Simulation summary

Calculations on Cu2SnCl6 (space group R3) with r2SCAN+rVV10 (remark: doubtful) yield a hole effective mass (harmonic mean over directions) of 3.632 m0.